crystal, symmetry, case, method, remark, result
a-InGaZnO₄ (cooling rate 270 K/ps), -, "In atom (bonded to 6 O; 3.09 Å from the defect) at interstitial H (charge -1; as H on metal; nearest metals Ga at 1.6 Å, Zn at 2.3 Å, Zn at 2.5 Å, In at 3.1 Å and Ga at 3.1 Å)", r2SCAN, "not checked against measurements; a learned potential made the glass; usually not the lowest form at this charge; without the cell's charged background, about 0.2 eV higher per unit of positive charge; with the core hole its sign may differ", In 1s XPS binding energy shift (initial-state approximation) referenced to the mean of all In sites in the defect-free film -0.42 eV; initial-state In 1s core-level binding energy shift relative to the same atom in the defect-free structure -0.06 eV
a free-standing (011) film of 8 cation layers cut from polar orthorhombic (Pca21) Hf0.5Zr0.5O2, -, "polar axis c, Hf and Zr in alternate planes, in-plane lattice relaxed, with areas as cut, with 1 × (OH⁻ added on the positive face and H⁺ added on the negative face) per 37 Å² cell", PBEsol on r2SCAN+rVV10 geometries, "not checked against measurements; rough, as the bare film leaves this phase", formation energy per pair of surface charges from the clean film and H₂O (negative when energetically favoured) 0.498 eV
the reaction N2H4* → NH2NH* + H* on Cu(111), -, -, optB88-vdW//rev-vdW-DF2, the same calculation in rev-vdW-DF2 missed its lab check, forward activation barrier from the adsorbed reactant 1.34 eV; ETS relative to the gas-phase reactant 0.51 eV
β-Si₃N₄(0001) surface with 6.0 NH₂ groups and 6.0 NH groups per nm², -, "etch step (*N)2(*NH)GeF + HF(g) + H2O(g) → (*N)2GeF2···*NH2 + H2O(g) (HF adding across the Ge-N back bond (to *NH), with H2O as the proton's relay; Ge in place of the reacting Si atom), computational cell spanning 1.50 nm² in the surface plane", rev-vdW-DF2//r2SCAN+rVV10, r2SCAN+rVV10 missed its lab check on barriers, "Ea (from the adsorbed state) 1.04 eV; ΔE‡ measured from the separated reactants -0.11 eV; reverse barrier from the adsorbed products 0.56 eV; overall activation energy (maximum energy rise from any state to any later state, desorption included) 1.09 eV"
an isolated pair of neutral Ge and Nb atoms, -, "lowest electronic state found, spin-unrestricted", scalar-relativistic r2SCAN, -, net number of unpaired electrons at 0.7 Å 1; net number of unpaired electrons at 0.8 Å 1; net number of unpaired electrons at 0.9 Å 1; net number of unpaired electrons at 1 Å 1; net number of unpaired electrons at 1.1 Å 1; net number of unpaired electrons at 1.2 Å 3
1L-NbOCl₂ in the NbOI₂-type phase, -, "subjected to -4% biaxial strain, after structural optimization of a polar input geometry", HSE06 on r2SCAN+rVV10 geometries, not checked against measurements; it has no polar well, computed electronic band gap 1.8 eV
removal of one neutral chlorine atom from NbOCl⁺ in vacuum to leave NbO⁺, -, -, ωB97M-V//ωB97X-D3(BJ), not checked against measurements, ΔE of dissociation at 0 K 3.65 eV
α-quartz silicon(IV) oxide, -, "B_{Si}, charge -1, atom: O with 1 B at 1.47 Å and 1 Si at 1.58 Å, 1.5 Å from the defect", r2SCAN, -, net Bader charge on O in the ground state -1.60 e; defect-induced change in the Bader charge on oxygen 0.02 e
titanium disilicide, Fddd, "C54 structure, axes b < a < c, in biaxial tension in (010), equal strains in the plane, free along its normal", r2SCAN, past the first instability in r2SCAN, smallest elastic wave modulus when biaxially strained by 10% -5.9 GPa
cubic Y2O3, Ia-3, "Ni on Y's site, on the 8a site with 6 O neighbours at a mean 2.28 Å", r2SCAN, this charge state isn't settled, "nearest-neighbour Ni–O distance, charge state +3 1.87 Å; distance of the Ni atom from the lattice site, charge +3 0.29 Å; nearest-neighbour Ni–O distance, charge state -1 2.20 Å; distance of the Ni atom from the lattice site, charge -1 0.03 Å; nearest-neighbour Ni–O distance, charge state -2 1.87 Å; distance of the Ni atom from the lattice site, charge -2 1.08 Å"
dissociation of adsorbed Ir(cyclo[CCHCHCHCH]) into Ir* and cyclo[CCHCHCHCH]* on Ir(211), -, -, harmonic transition-state theory on rev-vdW-DF2, this method missed its lab check on barriers, "log₁₀ of the forward rate constant kf (s⁻¹) at 200 °C -1.5; log₁₀ of the forward rate constant kf (s⁻¹) at 300 °C 1.1; log₁₀ of the forward rate constant kf (s⁻¹) at 400 °C 2.9; log₁₀(k_−1/s⁻¹), reverse step, per site with θ = 1 for each reacting adsorbate, T = 300 °C 3.2"
"amorphous multicomponent oxide with In, Ga and Zn cations in a mole ratio of 1:3:6", -, "O atom (bonded to 1 Ga and 3 Zn at 1.89 to 2.17 Å), defect-free quenched configuration #3", r2SCAN, "such values missed their lab check; a learned potential made the glass; the sign means little, as η is near 1", C_Q(¹⁷O) -3.00 MHz; quadrupolar asymmetry 1
body-centered cubic molybdenum, -, "vacancy-assisted diffusion of substitutional Zn on Mo sites, path: the lowest for long-range travel", r2SCAN, -, migration energy barrier 1.54 eV
silicon (100) surface in the 2×1 reconstruction with one chlorine atom at each end of every dimer, -, "etch step (*Si)2(*SiCl)Si• + CF3I(g) → (*Si)2(*SiCl)SiI + CF3(g) (the dangling bond taking I from CF3I), computational cell spanning 1.18 nm² in the surface plane", r2SCAN+rVV10, -, length of the newly formed Si–I bond in the product 2.45 Å
gas-phase dissociation TiCl3(acac)⁻ → TiCl3⁻ + acac, -, acac: acetylacetonato, ωB97M-V//ωB97X-D3(BJ), not checked against measurements; far from the other functionals, ΔE of dissociation at 0 K 3.96 eV
regular Ge–Ge bond near the Ge(001)/GeO₂ interface, -, "1.1 Å into the Ge from interface 1, total charge 0, reaction: Ge-Ge + H2 → Ge-H + H-Ge", HISS + transition-state theory with a kT/h prefactor, one path at one site in one model; not checked against measurements, decadic logarithm of the ZPVE-corrected rate constant of the reverse reaction in s⁻¹ at 125 °C -8.9; decadic logarithm of the ZPVE-corrected rate constant of the reverse reaction in s⁻¹ at 400 °C 0.3